Calculated properties

Formula; Space group; Method; Result
KAg2As4; I4/mmm, No. 139; DFT (PBE); "mass density 4.81 g/cm3; energy above the convex hull of competing phases 122 meV/atom; cohesive energy (E_coh) 2.61 eV atom⁻¹; density of states at the Fermi energy 0.36 per eV per atom"
Y6C2I7; C2/m, No. 12; r2SCAN+rVV10; "maximum Drude plasma frequency 2.33 eV; plasma frequency anisotropy ωp,max/ωp,mid 4.8"
Ru3SnB; Pm-3m, No. 221; DFT (r2SCAN); net magnetization 0.00 μB/atom
K2PtH2F2; I4/mmm, No. 139; DFT (r2SCAN); volume per atom 14.1 A^3/atom